* MgO (Fm-3m, #225), pair made of Sc replacing Mg and Ti replacing Mg, charge state +1, spin S = 1, roughly C2v local symmetry: PBEsol on HSE06 geometries combined contribution of all magnesium atoms to the net spin magnetisation 0.07 electrons, combined contribution of all oxygen atoms to the net spin magnetisation 0.31 electrons, combined contribution of all scandium atoms to the net spin magnetisation 0.21 electrons, combined contribution of all titanium atoms to the net spin magnetisation 1.41 electrons